| compound | method | remark | low-frequency dielectric constant |
|---|---|---|---|
| amorphous Al61P25Si14 oxide | DFT (r2SCAN) | a learned potential made the glass | 5.653 |